[PBEsol+SOC + Boltzmann transport] bcc W(110) roughened by 0.25 monolayer of its own atoms on random lattice sites, averaged over 2 independent structures, in-plane cell area 114 Å² (remark: the same calculation in r2SCAN missed its lab check): surface diffuseness 1 − p (0 = fully specular) = 0.713, Δρ·d per surface, thick-film limit, averaged over current directions = 11.24 μΩ cm nm, Δρ·d per surface, thick-film limit, I ∥ [001] = 13.38 μΩ cm nm, Δρ·d per surface, thick-film limit, I ∥ [1-10] = 9.08 μΩ cm nm
[r²SCAN + one-dimensional multiphonon theory with HSE06 coupling] alpha-quartz SiO2 (P3221), interstitial Cu, net spin 1 μB at charge 0 and 0 μB at charge -1, in a metastable form at charge 0 (remark: one charge is never the lowest (negative U); other routes probably dominate; such values missed their lab check badly, and real capture can be far faster): direct nonradiative multiphonon hole capture cross section at room temperature, initial charge state -1 = 2.9e-21 cm²
[DFT-PBEsol] dimerized Si(100) slab (2×1 reconstruction, one terminal H per dimer atom), band of the bend of SiH bonded to three Si (4 modes per cell) at the reacting site after the step Si-H* + Si(nPr)Cl3 → Si-Si(nPr)Cl2* + HCl, slab model with a cell area of 1.2 nm² (remark: not checked against measurements; the product may have lower forms; rough, from few k-points): infrared band strength per cell, summed over the two in-plane axes = 1100 km/mol
[ωB97X-D3(BJ)] gaseous SiF2(NH2)⁺, singlet, cation of: amidodifluorosilicon: zero point energy (ZPE) = 0.914 eV, lowest harmonic vibrational frequency = 266 1/cm, highest harmonic vibrational frequency = 3637 1/cm
[DFT-HSE06] wurtzite GaN with Mg on 8.33% of the cation sites and Sn on 8.33% of the cation sites, stress-free, one quasi-random Ga40Mg4Sn4N48 cell (remark: not checked against measurements): kt² = 2.6 %
[PBEsol on rescaled r²SCAN geometries] nickel monosilicide (Pnma), freestanding 3.07 nm thick membrane with (100) surface orientation, made, 48 atomic layers thick, terminated on each side by Si 0.87 Å above the next Ni plane before relaxation, current in the [010] direction at 300 K (remark: not checked against measurements): conductance per unit width in the ballistic limit (Fermi energy shifted by -0.2 eV) = 20.7 G₀/nm, conductance per unit width in the ballistic limit (Fermi energy shifted by -0.1 eV) = 20.5 G₀/nm, conductance per unit width in the ballistic limit (Fermi energy shifted by +0.1 eV) = 20.5 G₀/nm, conductance per unit width in the ballistic limit (Fermi energy shifted by +0.2 eV) = 19.3 G₀/nm
[scalar-relativistic r²SCAN] neutral F atom interacting with a neutral Lu atom in vacuum, lab energies for F on stationary Lu, classical scattering off the repulsive wall of the lowest electronic state found (remark: not checked against measurements): −(1/N)(dE/dx)_n at E = 111 eV = 56.2 eV Å², −(1/N)(dE/dx)_n at E = 333 eV = 104 eV Å², −(1/N)(dE/dx)_n at E = 1109 eV = 186 eV Å², −(1/N)(dE/dx)_n at E = 3326 eV = 275 eV Å²
[harmonic transition-state theory on r²SCAN+rVV10//rev-vdW-DF2] HCl* + * → Cl* + H* on Si-terminated Mo5Si3(110), with * a surface site (remark: the same calculation in rev-vdW-DF2 missed its lab check on barriers): log10(k_f/s⁻¹) at 200 °C = 11.6, log10(k_f/s⁻¹) at 300 °C = 11.6, log10(k_f/s⁻¹) at 400 °C = 11.6, base-10 logarithm of the per-site reverse rate constant in s⁻¹ at 300 °C and unit coverages = -4.5, log10 γ at 300 °C, γ = reaction probability per gas-surface collision = -0.5